According to HSE06 hybrid DFT, monoclinic SrLaFeSnO6 (Pc, #7) has a calculated least direct gap of 3.81 eV and a calculated band gap with spin-orbit coupling of 3.79 eV.
At the r2SCAN+rVV10 shifted to the HSE06 gap level, C22H30N4O2 (P-1) shows a refractive index at 589 nm (at 38° from c) of 1.57, a refractive index at 589 nm (at 3° from a) of 1.82 and a refractive index at 589 nm (at 25° from b) of 3.54.
At the r2SCAN+U level, trigonal AlCrF6 (P-31c, #163) shows a nearest neighbours (Al–F) of 1.81 Å and a nearest neighbours (Cr–F) of 1.92 Å.
According to r2SCAN+U, Tl2U3TaO12 (P-1) has a net spin moment (with spin-orbit coupling) of 0.93 μB per formula unit.
At the r2SCAN meta-GGA level, monoclinic Pt3Bi2Sb2 (P21/c, #14) shows a states at Fermi level with spin-orbit coupling of 0.38 per eV per atom.
According to r2SCAN meta-GGA, monoclinic NiIn3Sn (C2/m, #12) has a volume of 22.6 Å³/atom.
According to r2SCAN meta-GGA, Ca2Au3Ga4Sn (P-4m2) has an electrons per atom (filled shells, Au 5d) of 9.6, a band centre from the Fermi level (filled shells, Au 5d) of -5.24 eV, an electrons per atom (filled shells, Ga 4s) of 1.3, a band centre from the Fermi level (filled shells, Ga 4s) of -6.46 eV, an electrons per atom (filled shells, Ga 4p) of 2.5 and a band centre from the Fermi level (filled shells, Ga 4p) of -3.25 eV.
According to r2SCAN+U, triclinic Pb2CoTeO6 (P-1, #2) has a mean Bader basin volume (Pb) of 19.2 Å³, a mean Bader basin volume (Co) of 9.0 Å³, a mean Bader basin volume (Te) of 8.3 Å³ and a mean Bader basin volume (O) of 12.3 Å³.
According to HSE06 hybrid DFT, orthorhombic BiCuPtSe3 (P212121, #19) has a calculated least direct gap of 1.02 eV, a calculated band gap with spin-orbit coupling of 0.70 eV and a calculated least direct gap with spin-orbit coupling of 0.74 eV.
At the r2SCAN meta-GGA level, hexagonal Ti4GaSnN2 (P-6m2, #187) shows a unscreened plasma energy of free electrons of 3.98 eV, a least unscreened plasma energy over polarisations of 2.88 eV, a lowest plasmon of 15.11 eV, a sunlight absorbed by an opaque piece of 44 %, a daylight through a 10 nm film of 21 % and a width of hyperbolic range of 0.00 eV.
According to r2SCAN meta-GGA, tetragonal Sr2MgRh4Bi3 (P-4m2, #115) has a permittivity at 633 nm (ε1) of -3.5 and a permittivity at 633 nm (ε2) of 16.
According to r2SCAN meta-GGA, tetragonal ScPtAu2 (P4mm, #99) has a colour CIELAB (L*) of 76, a colour CIELAB (a*) of -5, a colour CIELAB (b*) of 0.00 and a colour CIELAB (C*) of 5.
According to r2SCAN+rVV10, rhombohedral Ac2GeTe (R-3m, #166) has a states at Fermi level with spin-orbit coupling of 0.05 per eV per atom.
According to r2SCAN+rVV10, monoclinic Rb2Ce2ScS6 (C2/m, #12) has a field gradient Vzz (Rb) of -5.62 ×10²¹ V/m², a field gradient's asymmetry (Rb) of 0.07, a quadrupole coupling size (Rb) of 18.1 MHz, a highest NQR line (Rb) of 9.08 MHz, a field gradient Vzz (Sc) of -0.68 ×10²¹ V/m² and a field gradient's asymmetry (Sc) of 0.73.
According to r2SCAN+rVV10, Tl5SbSe6 (C2/m) has an interband ε2 (0.5 eV) of 26, an interband ε2 (0.75 eV) of 48, an interband ε2 (1 eV) of 26, an interband ε2 (1.25 eV) of 13, an interband ε2 (1.5 eV) of 8.0 and an interband ε2 (2 eV) of 17.
At the r2SCAN+rVV10 shifted to the HSE06 gap level, monoclinic CaSc2Te4 (P2/m, #10) shows a calculated onset above band gap of 0.93 eV, an onset of direct absorption at 10 per μm of 2.09 eV, a direct absorption at 589 nm of 11 per μm and an efficiency of an ideal solar cell 0.5 μm thick by direct absorption of 12.4 %.
At the r2SCAN meta-GGA level, orthorhombic Ac3O4Br (Cmcm, #63) shows an electron density of states mass of 0.37 m_e, an effective density of conduction states at 300 K of 5.7e+18 per cm³, a distance to the next conduction band of 0.94 eV, a hole mass of 3.1 m_e, a hole density of states mass of 3.9 m_e and an effective density of valence states at 300 K of 1.9e+20 per cm³.
At the r2SCAN+rVV10 level, triclinic CsAuBr6 (P-1, #2) shows a shear modulus of 5.0 GPa, a Young's modulus of 13.2 GPa, a Poisson ratio of 0.33, a density of 4.98 g/cm³, a hydrostatic bulk modulus of 11.5 GPa and a universal anisotropy index of 7.3.
According to r2SCAN meta-GGA, tetragonal Pr2Ni2In (P4/mbm, #127) has a permittivity at 633 nm (ε1) of -1.8 and a permittivity at 633 nm (ε2) of 20.
At the HSE06 hybrid DFT level, monoclinic C10H18O6Zn (P21/c, #14) shows a calculated least direct gap of 4.28 eV and a calculated band gap with spin-orbit coupling of 4.18 eV.
At the r2SCAN+rVV10 level, orthorhombic C6H9NO3 (Pca21, #29) shows a hole mass (along c) of 3.3 m_e, a hole mass (along a) of 5.3 m_e and a hole mass (along b) of 6.5 m_e.
At the r2SCAN meta-GGA level, triclinic LaBePuN3 (P-1, #2) shows an electrons per atom (filled shells, Pu 5f) of 4.9, a band centre from the valence band top (filled shells, Pu 5f) of -1.18 eV, an electrons per atom (filled shells, N 2p) of 3.9 and a band centre from the valence band top (filled shells, N 2p) of -2.73 eV.
At the r2SCAN meta-GGA level, rhombohedral ordered PtGa0.25Al0.75 (R3, #146) shows a plasma frequency of 2.97 eV, a rms Fermi velocity of 5.41 ×10⁵ m/s, a resistivity times mean free path of 32.7 ×10⁻¹⁶ Ω m², a lowest plasma frequency of 2.95 eV, a highest plasma frequency of 2.99 eV and a resistivity times mean free path along best axis of 31.7 ×10⁻¹⁶ Ω m².
According to r2SCAN+rVV10, InPSe3S (P1) has a hole mass (at 20° from [011]) of 0.57 m_e, a hole mass (at 21° from a) of 0.70 m_e and a hole mass (at 6° from [1−11]) of 1.7 m_e.